formula & system & method & remark & result \\
\hline
Ag/Ag(2 ML)/Mo(110) (single adatom, pseudomorphic film) & - & transition-state theory on PBEsol with r2SCAN+rVV10's prefactor & not checked against measurements; probably depends on the cell's size; the added element's arrangement is assumed & Γ_hop per path in the easiest direction at 25 °C 9.1e+07 s⁻¹; Γ_hop per path in the easiest direction at 100 °C 6.8e+08 s⁻¹; Γ_hop per path in the easiest direction at 250 °C 6.7e+09 s⁻¹; Γ_hop per path in the easiest direction at 400 °C 2.4e+10 s⁻¹ \\
gaseous Ru(NMe2)3 & name: tris(dimethylamido)ruthenium & binary-encounter-Bethe (BEB) theory on G0W0 levels//ωB97X-D3(BJ) & not checked against measurements & total cross section for ionization by electron impact at 50 eV 33.5 Å²; total cross section for ionization by electron impact at 70 eV 35.0 Å²; total cross section for ionization by electron impact at 100 eV 33.8 Å²; total cross section for ionization by electron impact at 200 eV 26.7 Å²; total cross section for ionization by electron impact at 500 eV 15.7 Å²; total cross section for ionization by electron impact at 1000 eV 9.48 Å² \\
a-InGaZnO4 surface at a coverage of 6.9 OH/nm² & band of the Mo-O stretch of O bonded to Mo (the lower in wavenumber of 2 such; one mode per cell) at the reacting site after the step O-H* + O-MoO2Cl* → (O)2MoO2* + HCl (earlier: MoO2Cl2 binds at O-H and loses Cl as HCl), 1.2 nm² cell & rev-vdW-DF2 & such values missed their lab check in r2SCAN+rVV10; one small patch, and a learned potential made the glass; the product may have lower forms & ω_harm 895 cm-1 \\
zinc-blende indium(III) phosphide & nearest-neighbor O_P–C_P pair, charge 0, Cs symmetry, local vibrational mode: the 2nd highest of 6 & HSE06 at r2SCAN's lattice & the structure may be metastable in r2SCAN & vibrational wavenumber in the harmonic approximation using a cell with 64 sites and a single k point 535 cm-1 \\
hydroxylated α-cristobalite SiO2(101) (single silanols, 4.9 OH/nm²) & band of the Ta-O stretch of OH bonded to Hf and Ta (one mode per cell) at the reacting site after the step Ta-O-H* + HfCl4 → Ta-O-HfCl3* + HCl (earlier: TaCl5 binds at O-H and loses Cl as HCl, then H2O replaces the grafted group's Cl with OH, releasing HCl (four times)), 1.6 nm² cell & rev-vdW-DF2 & not checked against measurements; the product may have lower forms & IR intensity per cell with the field normal to the surface 47 km/mol \\
Al(CH3CH(CH2)CH3)2 on Al-terminated Ni2Al3(10-11) & - & optB88-vdW//rev-vdW-DF2 & the same calculation in rev-vdW-DF2 missed its lab check & formation energy, ΔE_form, using solid Al, CH4 gas and H2 gas as references 3.69 eV \\
aqueous cleavage of the Si-Si bond of SiH(NH2)2-SiH3 (a cluster model of silicon-rich nitride) by water & 3 further explicit waters, in pure water, associative path & DLPNO-CCSD(T)/CBS//B3LYP-D4 plus ωB97M-V/SMD solvation & this method missed its lab check & complexation free energy at 25 °C (reactant complex minus separated reactants) 19.7 kJ/mol; ΔG_TS1 vs. isolated reactants (Si–O bond making plus 2 H transfers, T = 25 °C) 85.3 kJ/mol; ΔG of the first intermediate (adduct) vs. separated reactants at 25 °C -2.5 kJ/mol; ΔG‡(TS2, H transfer) measured from the separated reactants at 25 °C 31.0 kJ/mol; free energy of intermediate 2 (an adduct) with respect to the isolated reactants at 25 °C 10.2 kJ/mol; ΔG‡ for Si-O bond formation via TS3 measured from the separated reactants at 25 °C 48.9 kJ/mol \\
elementary step Ru(acac)2(CO)2* → Ru(CH3C(O)CHC(CH2)O)(acac)(CO)2* + H* on Ru(10-15) with 5.9 Si nm⁻² preadsorbed & 1.69 nm² cell, acac: acetylacetonate & rev-vdW-DF2 & this method missed its lab check on clean surfaces' barriers; the clean surface was searched harder than the layer & change in apparent activation energy relative to the clean surface, both measured from the gas phase 1.64 eV \\
gaseous BCl2(hmds) & name: (bis(trimethylsilyl)amino)dichloroborane & r2SCAN-D4//ωB97X-D3(BJ) & this method's mean absolute error is over its lab check's limit & vertical ionization potential 8.75 eV \\
amorphous phase of In-Ga-Zn-O with 3:1:2 cation stoichiometry & Ga atom (bonded to 4 O; to 5 O without the defect; 1.96 Å from the defect) at an O vacancy (charge +2; the missing O was bonded to 2 In, 1 Ga and 1 Zn; nearest metals In at 1.9 Å, Ga at 2.0 Å, In at 2.6 Å, In at 2.9 Å and Zn at 3.2 Å) & r2SCAN & such values missed their lab check; a learned potential made the glass; includes a lasting rearrangement of the glass & ⁷¹Ga quadrupolar coupling constant C_Q 19.8 MHz; electric-field-gradient (EFG) asymmetry η 0.74 \\
near-interface O interstitial in the m-HfO2(001)/a-SiO2 stack & 5.1 Å into the monoclinic HfO2 from interface 2, bonded to 3 Hf + 1 O at charge +2, bonded to 3 Hf at charge -2 & HISS & one site in one model; the defect moves or rebonds away from this site; the same calculation in HSE06 missed its lab check & Et − EV (0/-2, m-HfO2) 2.38 eV \\
lone copper atom on cobalt (0001) carrying 25% of a monolayer of carbon & - & transition-state theory on r2SCAN+rVV10 & not checked against measurements; the added element's arrangement is assumed; the prefactor is assumed, and may be tenfold off & Γ_hop per path in the easiest direction at 25 °C 16 s⁻¹; Γ_hop per path in the easiest direction at 100 °C 4400 s⁻¹; Γ_hop per path in the easiest direction at 250 °C 2.7e+06 s⁻¹; Γ_hop per path in the easiest direction at 400 °C 1e+08 s⁻¹ \\